Simulation summary

Compound, Space group, System, Theory, Remark, Substitution energy E_sub [eV]
CoO2, -, "Co-site Pd in a sheet, 1-in-12 replacement", BEEF-vdW, doubtful: it includes the strain energy of another functional's geometry, 1.50
Cu4AgCa, No. 216, "Ca-site Hf, 1-in-4 replacement", HSE06, -, 0.25
Cd5S3Te2, No. 8, "Te-site Br, 1-in-6 replacement", vdW-DF2, doubtful: it includes the strain energy of another functional's geometry, -0.60
Be2SeTe, No. 122, "Te-site I, 1-in-16 replacement", PET-OMat-S (machine-learned potential), -, 0.91
LaIrCoSi2, I-4m2, "Zn substituting for Co, 1 in 5", HSE06, doubtful: it includes the strain energy of another functional's geometry, 0.86
SnPb3Se2Te2, No. 160, "Te-site I (next to 6 Pb), 1-in-8 replacement", HSE06, doubtful: it includes the strain energy of another functional's geometry, 0.36
wurtzite MgSe, No. 186, "Mg-site Rh, 1-in-24 replacement", SevenNet-l3i5 (machine-learned potential), -, 3.77
CuAgScY, No. 99, "Cu-site Cd, 1-in-8 replacement", PET-MAD-S 1.6 (machine-learned potential), -, -0.05
Mo3NbS6Se2, No. 6, "Se-site Sb (next to 1 Mo and 2 Nb), 1-in-4 replacement", HSE06+D3(BJ), -, 1.72
Sn5Ge8C, No. 8, "Sn-site Pb (site 5 of 5), 1-in-15 replacement", r2SCAN, -, 0.56
CaMn2SnO6, R3, "Cd substituting for Mn (site 2 of 2), 1 in 8", BEEF-vdW, doubtful: it includes the strain energy of another functional's geometry, 1.06
Ti2PBi, No. 194, "P-site S, 1-in-8 replacement", PBEsol, -, -0.56
Ca4Zn2Al, R-3m, "Si substituting for Al, 1 in 4", BLYP, doubtful: it includes the strain energy of another functional's geometry, -0.14
skippenite (Bi2Se2Te), R-3m, "Ge substituting for Te, 1 in 7", r2SCAN+D3(BJ)+SOC, doubtful: it includes the strain energy of another functional's geometry, 2.43
Zn4Cu3Ag, No. 123, "Cu-site Cd (site 3 of 3), 1-in-12 replacement", r2SCAN, -, 0.83
AlGaIn2Te4, No. 121, "In-site Pb, 1-in-8 replacement", optB88-vdW, doubtful: the cell's symmetry or starting geometry may have kept it from a lower structure, 0.36
Sn2Pb2S3Se, No. 6, "Sn-site Ge (next to 4 S and 2 Se), 1-in-8 replacement", MACE-MPA-0 (machine-learned potential), -, 0.47
Al4Ga4N7P, No. 6, "Al-site Pb (site 1 of 4), 1-in-8 replacement", LDA, doubtful: it includes the strain energy of another functional's geometry, 5.38
NiAs-type BaO, No. 194, "Ba-site Rb, 1-in-18 replacement", HSE06, -, 4.51
Th3P4-type Hf3N4, -, "Hf-site La, 1-in-12 replacement", SevenNet-0+D3(BJ) (machine-learned potential), -, 2.92
MoNbS3Se, No. 8, "Se-site Bi (next to 3 Mo), 1-in-6 replacement", LDA, doubtful: it includes the strain energy of another functional's geometry, 1.79
SiO2, P6322, "Li substituting for Si, 1 in 12", optB88-vdW, doubtful: it includes the strain energy of another functional's geometry, 10.52
Mg5Sc3, Cmmm, "Zr substituting for Sc (14-fold site), 1 in 12", MACE-MPA-0 (machine-learned potential), -, 0.30
Al3Pt4La2Si, No. 21, "Pt-site Cu (site 3 of 3), 1-in-12 replacement", r2SCAN, -, 2.03
Zr4C2SbS, No. 187, "Zr-site Hf (site 1 of 2), 1-in-16 replacement", r2SCAN+rVV10+SOC, -, 0.14
InNbMg2, No. 123, "In-site Cd, 1-in-8 replacement", SG4, -, 0.35
Rh3ZrB, No. 221, "Rh-site Cu, 1-in-24 replacement", BLYP, doubtful: it includes the strain energy of another functional's geometry, 2.00
BaSi2, No. 191, "Ba-site Eu, 1-in-12 replacement", SevenNet-0 (machine-learned potential), -, -0.11
Cu7GaSi2, I4/mmm, "Al substituting for Ga, 1 in 5", HSE06, -, -0.16
CdGeP2 chalcopyrite, -, "Ge-site Sn, 1-in-8 replacement", r2SCAN, -, 0.08
Al2In3PSb4, No. 160, "Sb-site Sn (site 2 of 4), 1-in-16 replacement", PBEsol, -, 0.61
TiS, P-6m2, "Mn substituting for Ti, 1 in 18", MACE-MPA-0 (machine-learned potential), -, 2.04